DFT results

r²SCAN predicts that Sr₂CuGe₂Si (space group Fmmm, #69) has an incompressibility of 61 GPa. r²SCAN gives Zr6IrSb2 (space group P-62m) an incompressibility of 126 GPa. r²SCAN predicts that Cu₅AgAl₆ (space group P2/m, #10) has a real part of the relative permittivity at 633 nm of -14 and an Im(ε) at 633 nm of 41. r²SCAN gives La₂Ag₃Sn₂ (space group C2/m, #12) a 400–700 nm absorption cross section per volume of a sphere in water in the small-particle limit of 17 μm²/μm³ and a 700–1350 nm absorption cross section per volume of a sphere in water in the small-particle limit of 6.1 μm²/μm³.